Sc2Zn3In3 (space group Pmmm), Nb on the Sc site, 1 in 8 by hybrid DFT (HSE06) => average DOS within approximately ±0.4 eV of the Fermi level 0.337 states/eV per atom
PdCu5 (space group Cmmm), (100) surface, 3.7 Å film by MEAM (force field) => surface energy per unit area 1.42 J/m2
Y2RuCoSi2 (space group P-4m2), neutral H interstitial, 24-atom cell, from the pure elements by WC (remark: doubtful: it includes the strain energy of another functional's geometry) => E_f -0.81 eV
PtAg (space group Pmmn), Pb on the Ag site, 1 in 16 by DFT (r2SCAN) => average DOS within approximately ±0.4 eV of the Fermi level 0.418 states/eV per atom
CoPtNi5(11-20) slab (space group R3m), 3.8 Å film by DFT (PBEsol) => average DOS within approximately ±0.2 eV of the Fermi level 1.635 states/eV per atom, spin polarisation in the vicinity of the Fermi level -71.73 %, maximum local spin moment 1.974 μB
ordered CdS0.5Te0.5(1 0 0) slab (space group Pmn21), 13.1 Å film by r²SCAN+D3(BJ) => surface energy per unit area 0.42 J/m2
Hf2Ni2Zn3 (space group C2/m), (100) surface, 4.1 Å film by DFT (PBEsol) => average DOS within approximately ±0.2 eV of the Fermi level 0.920 states/eV per atom
MnVSb2O8(0 1 0) slab (space group Cmmm), 9.8 Å film by hybrid DFT (HSE06) => magnetic moment per atom 0.50 μ_B/atom
Ba2Bi2Se5 (space group P-3m1), neutral Ba monovacancy, 36-atom cell, from the pure elements by DFT (r2SCAN) (remark: doubtful: it includes the strain energy of another functional's geometry) => E_f 6.12 eV
AgBi3O4Br2 (space group Amm2), (110) surface, 3.9 Å film by DFT (r2SCAN) (remark: doubtful: it includes the strain energy of another functional's geometry) => surface energy per unit area 0.51 J/m2
HgGeS (space group P3m1), (11-20) surface, 5.3 Å film by r²SCAN+SOC (remark: doubtful: it includes the strain energy of another functional's geometry) => surface energy per unit area 0.30 J/m2
Al4Te3S3 (space group Cm) by hybrid DFT (HSE06) => Al2S3–Al2Te3 mixing energy (I41md endmembers as reference) -13.47 meV per atom
HfSb2(1 0 1) slab (space group I4/mcm), 4.5 Å film by DFT (PBEsol) => average DOS within approximately ±0.2 eV of the Fermi level 0.703 states/eV per atom
ordered Ba0.25Ca0.75Rh2In (space group R-3m) by DFT (r2SCAN) => average DOS within approximately ±0.4 eV of the Fermi level 0.714 states/eV per atom, BaRh2In–CaRh2In mixing energy (R-3m endmembers as reference) 9.258 meV per atom
Sr2Ag4BiSb3 (space group C222), Ga on the Sb site (4-fold site), 1 in 9 by PET-MAD-S 1.6 (machine-learned potential) => energy of substitution 0.06 eV
B7P3As2Sb2 (space group R3m), Bi on the Sb site (site 2 of 2), 1 in 8 by HSEsol+SOC => calculated largest eigenvalue gap in the neighborhood of the Fermi level 0.434 eV, calculated energy of the lowest unoccupied state relative to the highest occupied state 0.434 eV
VIr3 (space group Pm-3m) by LAK => average DOS within approximately ±0.4 eV of the Fermi level 0.573 states/eV per atom
Hf4ZrSe10 (space group C2/m), sheet, 1 layer by TM => CBM depth below vacuum 4.96 eV
Y2Cu2O5(1 0 0) slab (space group C2/m), 5.7 Å film by r²SCAN+D3(BJ) => average DOS within approximately ±0.2 eV of the Fermi level 0.295 states/eV per atom
Ba4RhAu (space group P4/mmm) by PET-OMat-S (machine-learned potential) => V/N 40.4 Å3/atom
ordered In0.5Al0.5P0.5Sb0.5 (space group Cm) by DFT (r2SCAN) => lattice parameter a 27.90 Å, cell length b 4.254 Å, lattice constant c 7.375 Å
TiNb2Mo (space group F-43m) by PET-OMat-S (machine-learned potential) (remark: without LO-TO splitting) => maximum zone-center phonon frequency (no LO-TO splitting) 234 1/cm
TaNi3, film, in (0001) orientation,, about 13 Å thick, with Fe for the outermost Ni by hybrid DFT (HSE06) (remark: doubtful: the result may owe much to the strain of another method's geometry) => average DOS within approximately ±0.2 eV of the Fermi level 0.329 states/eV per atom, spin polarisation in the vicinity of the Fermi level -13.37 %
KCuO (space group I4/mmm), Rb on the K site, 1 in 12 by AK13 => calculated largest eigenvalue gap in the neighborhood of the Fermi level 2.338 eV, calculated energy of the lowest unoccupied state relative to the highest occupied state 2.338 eV